With OFR2, we obtain for sudovikovite (platinum diselenide) ([11-20], [0001] shear strain component = +1.5%) a D(E) averaged from about 0.2 eV below to about 0.2 eV above EF of 0.173 states/eV per atom and a Fermi velocity averaged over the Fermi surface of 3.397 10⁵ m/s.
With GGA-PBEsol, we obtain for cubic RuMoW2 [Fm-3m] a D(E) averaged from about 0.2 eV below to about 0.2 eV above EF of 1.080 states/eV per atom, a Fermi velocity averaged over the Fermi surface of 3.911 10⁵ m/s, a Voigt–Reuss–Hill shear modulus of 101.0 GPa, a Young's modulus E in the Hill approximation of 273.3 GPa, a C11 of 408.4 GPa and a C12 of 262.3 GPa.